Simulation summary

clean Ge(001)-(2×1) under −3.0% biaxial strain, neutral B atom on Ge's site, 1.20 nm² cell; rev-vdW-DF2//r2SCAN+rVV10 (remark: r2SCAN+rVV10 missed its lab check; includes a rearrangement of the surface); ΔE_seg (L9 → L2), <0 favourable: 0.10 eV
clean Si(001)-2×1, strained by +3.0% in its plane, neutral Sb atom on Si's site, 2.51 nm² cell; RPBE//r2SCAN+rVV10 (remark: r2SCAN+rVV10 missed its lab check; a bare dimer is flat rather than buckled in some state; on this stretched face a flat dimer may be lower; the reference has a trapped carrier, so it depends on that one's depth); ΔE_seg (L9 → L2), <0 favourable: -0.47 eV; layer-9-to-layer-3 segregation energy, inter-row position, negative values favour segregation: -0.37 eV; energy of the atom in the fourth layer between the dimer rows relative to the ninth layer: -0.29 eV; segregation energy from the ninth to the fourth atomic layer (under a dimer row), negative if favourable: -0.25 eV; ΔE_seg (L9 → L6), <0 favourable: -0.13 eV
clean germanium (001) surface with a 2×1 reconstruction, neutral Te atom on Ge's site, 1.28 nm² cell; RPBE//r2SCAN+rVV10 (remark: r2SCAN+rVV10 missed its lab check; may include the trapping of the dopant's carrier); ΔE_seg (L9 → L2), <0 favourable: -1.60 eV; ΔE(9→3) under a dimer row, negative when favorable: -1.09 eV; energy of the atom in the fourth layer between the dimer rows relative to the ninth layer: -0.62 eV; ΔE_seg (L9 → L6), <0 favourable: -0.32 eV
clean Si(001)-(2×1) under −1.5% biaxial strain, neutral Ga atom on Si's site, 2.29 nm² cell; rev-vdW-DF2//r2SCAN+rVV10 (remark: r2SCAN+rVV10 missed its lab check; includes a rearrangement of the surface; may include the trapping of the dopant's carrier); ΔE_seg (L9 → L2), <0 favourable: -0.42 eV
Cl-covered Ge(001)-2×1, neutral Se atom on Ge's site, 1.28 nm² cell; rev-vdW-DF2//r2SCAN+rVV10 (remark: r2SCAN+rVV10 missed its lab check); ΔE_seg (L9 → L2), <0 favourable: -0.39 eV; layer-9-to-layer-3 segregation energy, inter-row position, negative values favour segregation: -0.15 eV; energy of the atom in the fourth layer between the dimer rows relative to the ninth layer: -0.19 eV; segregation energy from the ninth to the fourth atomic layer (under a dimer row), negative if favourable: -0.01 eV; ΔE_seg (L9 → L6), <0 favourable: -0.03 eV; segregation energy, layer 9 → top layer, referenced to ½ Cl₂ for the Cl released from that site, negative if favourable: 0.14 eV
otherwise bare Si(001)-2×1 surface with a full top layer of P atoms, neutral Te atom on Si's site, 2.36 nm² cell; r2SCAN+rVV10 (remark: this method missed its lab check); ΔE_seg (L9 → L2), <0 favourable: -1.25 eV; layer-9-to-layer-3 segregation energy, inter-row position, negative values favour segregation: -0.32 eV; ΔE(9→3) under a dimer row, negative when favorable: 0.00 eV; segregation energy from the ninth to the fourth atomic layer (under a dimer row), negative if favourable: 0.12 eV; ΔE_seg (L9 → L6), <0 favourable: -0.02 eV